We ran DFT (PBEsol) on the orthorhombic Ge2 Hf1 Si2 Ti1 (110) surface [F222] (8.7 Å film) and found that its WF is 4.1 eV. When the orthorhombic Hf1 N3 Ti1 Zr1 (010) surface [Imm2] (8.9 Å film) is calculated with DFT (PBEsol), the WF is 2.4 eV. We ran DFT-LDA on the tetragonal Cu1 O4 Sr2 (001) surface [I4/mmm] (18.1 Å film) and found that its WF is 4.1 eV. We ran DFT (PBEsol) on the tetragonal Cu1 Ru1 Ti1 W1 (110) surface [P4mm] (4.4 Å film) and found that its WF is 4.2 eV. When the (100) surface of Ru2GaP [P21] (9.4 Å film) is calculated with DFT (PBE), the WF is 4.6 eV. We ran PW91 on the (001) facet of monteponite (CdO) (20.9 Å film) (remark: doubtful) and found that its WF is 4.8 eV. We ran DFT (PBE) on the (110) surface of FeCo3B2 [Fmm2] (3.6 Å film) and found that its WF is 4.4 eV. We ran DFT (PBE) on the tetragonal Co1 Hf1 Ni1 Si2 (100) surface [I-4m2] (7.5 Å film) and found that its WF is 4.4 eV.